Simulation summary

| formula | system | theory | remark | result |
|---|---|---|---|---|
| amorphous GeSe | reaction Ge-Se + H2 → Ge-H + H-Se of one molecule with one Ge-Se bond, at one 2.52 Å bond picked as typical, with the attacked Ge bonded to 3 Se, and the leaving Se to 2 Ge at an angle of 109° to the bond, at the transition state | r2SCAN+rVV10 | a learned potential made the glass; the attacked bond doesn't fully break | partial-Hessian imaginary frequency (remaining host atoms fixed) 872 cm⁻¹; Ge–Se distance (attacked atom to leaving atom) 2.83 angstrom; distance from the molecule-derived attacking H to the attacked Ge site 1.66 angstrom; distance between the molecule's attacking and transferred hydrogen atoms 1.26 angstrom; Se(leaving)–H(transferred) distance 1.65 angstrom |
| amorphous GeS2 | reaction S-S + H2O → S-OH + H-S of one molecule with one S-S bond, at one 2.02 Å bond picked as typical, with the attacked S bonded to 1 S and 1 Ge, and the leaving S to 1 S and 1 Ge at an angle of 105° to the bond, at the transition state | r2SCAN+rVV10 | a learned potential made the glass; the highest of 2 saddles | partial-Hessian imaginary frequency (remaining host atoms fixed) 471 cm⁻¹; attacked sulfur to leaving sulfur distance 2.06 angstrom; distance between the attacked S and the O of the molecule 2.00 angstrom; r(O_mol···H_transferred) 1.74 angstrom; S(leaving)–H(transferred) distance 1.40 angstrom |